Computed values

rhombohedral Fe<sub>6</sub>Co [No. 166], at 1.5 gigapascals by HSEsol => magnetization M 2.62 Bohr magnetons per atom